Task: estimate the PBEsol+DMFT at 600 K, paramagnetic result for Li3Ni2RuO6 [C2/m] (double counting: following, kelvin: 600).
Answer: paramagnetic DFT+DMFT gap 1.3 eV, DMFT long-time local moment along one axis in the paramagnetic state, maximum over sites 2.6 μ_B and largest instantaneous local magnetic moment along one axis from DMFT 2.83 μ_B

Task: estimate the r²SCAN result for Pa2NiAsP [P63/mmc].
Answer: discrepancy between the Ni d states below E_F and those of Cu 0.12 eV

Task: estimate the PBE result for Tm2Mg3S5 [R-3m].
Answer: formation energy per atom -1.57 eV/atom

Task: estimate the rev-vdW-DF2 result for silver telluride (AgTe3) [Im-3m].
Answer: calculated bandgap energy 0.00 eV
Measurements on AgTe3 (phase not stated) find a band gap of 0 eV (a metal, no gap).

Q: What does r2SCAN+D4 give for bismuth pentafluoride [C2/c]?
A: The crystallographic density D_x is 5.94 g cm⁻³ and the energy above the convex hull of competing phases is 7 meV atom⁻¹.
In experiments on BiF5 (I4/m), the density is 5.55 g/cm³ (298 K).

Q: What does r²SCAN give for potassium sodium manganese arsenide (KNaMn4As4) [P4/mmm]?
A: The magnetic moment is 0.00 Bohr magnetons per atom.

Q: What does PBEsol, harmonic give for CsCdSb [P63/mmc] (element: Cs)?
A: The single-axis r.m.s. vibration amplitude of cesium at 298 K calculated with the PBEsol functional is 0.172 Å.

Q: What does r2SCAN+rVV10 give for platinum protactinium selenide (PtPaSe4) [P2/m]?
A: The mean atomic volume is 24.6 Å³/atom.

Task: estimate the r²SCAN result for barium scandium oxide (Ba2Sc2O5) [P4/nmm].
Answer: crystallographic density D_x 5.10 g cm⁻³ and cohesive energy 6.35 eV/atom

Task: estimate the r²SCAN result for P2TeO7 [P1].
Answer: mean atomic volume 13.3 Å³/atom

Q: What does DD-r2SCANH give for bridgmanite (MgSiO3) [Pnma]?
A: The DD-r2SCANH minimum direct gap minus fundamental gap is 0.07 eV.

Q: What does r2SCAN+rVV10 give for Cs2PoCl6 [Fm-3m]?
A: The crystallographic density D_x is 3.99 g cm⁻³, the energy above the convex hull of competing phases is -89 meV atom⁻¹ and the cohesive energy is 3.02 eV/atom.
Experimentally, Cs2PoCl6 (Fm-3m) has a density of 3.82 g/cm³ (face-centered cubic).